formula; system; functional; θ_min(Cl–Ta–Cl) [°]; largest Cl–Ta–Cl bond angle [°]
gaseous TaCl3Br2; name: dibromotrichlorotantalum; ωB97X-D3(BJ); 90; 180